DFT results

transition-state theory on optB88-vdW//r2SCAN+rVV10 (no better than guessing on published processes) run on bare Cu(111) versus amorphous HfO2 with 6.7 OH per nm², initial uptake of trichloro(cyclopentadienyl)hafnium after the inhibitor (dimethylamino)trimethylsilane (100 Pa; a layer with a one-molecule gap in each cell wherever it stays), precursor at 10 Pa (remark: r2SCAN+rVV10 missed its lab check on sticking probabilities; first steps on ideal surfaces, not a film's selectivity; one patch of a glass that a learned potential made; the limits are for a further step that takes 1 s or no time; this approach missed its lab check on selectivity; uptake on HfO2 is rough) finished: lower limit of log10 of the uptake rate on Cu(111) over that on HfO2 (150 °C) = -8.9, lower limit of log10 of the uptake rate on Cu(111) over that on HfO2 (250 °C) = -7.3, upper limit of log10 of the uptake rate on Cu(111) over that on HfO2 (150 °C) = 2.4, upper limit of log10 of the uptake rate on Cu(111) over that on HfO2 (250 °C) = 3.0